First-principles data

## CdZn3S3Se (space group R3m)
BLYP results
remark: doubtful: it includes the strain energy of another functional's geometry
formation enthalpy: -0.79 eV/atom